DFT results

[r²SCAN+rVV10] TiN(100) (clean surface), reaction Si2Cl6 → SiCl3* + SiCl3* at a full inhibitor layer of aniline (bound by aniline → C6H6N* + ½ H2; 4.5 per nm²), simulation cell cross-section 1.78 nm² (remark: other bonds change too; the inhibitors move aside, over an unknown barrier): reacting Si–Si distance in the transition state = 3.63 angstrom, r‡(Si–Ti) for the reacting atoms = 2.85 angstrom